DFT results

We ran LC-ωPBE-D3(BJ)/SMD//B3LYP-D4 on the reaction of H2O2 with Ge(SiH3)2(OSiH3)2 in water to give H2O and Ge(SiH3)(OSiH3)3 (non-ionized species at 1 mol·L⁻¹ in pure water, solvent not modeled explicitly) (remark: checked against only a few measurements) and found that its Gibbs free energy change for the reaction at 25 °C is -450.6 kJ mol⁻¹.
When the reaction of HF with SiF(OH)2(NHSiH3) in water to give SiH3(NH2) and SiF2(OH)2 (non-ionized species at 1 mol·L⁻¹ in pure water, solvent not modeled explicitly) is calculated with ωB97M-V/C-PCM//B3LYP-D4 (remark: checked against only a few measurements), the Gibbs free energy change for the reaction at 25 °C is -66.2 kJ mol⁻¹.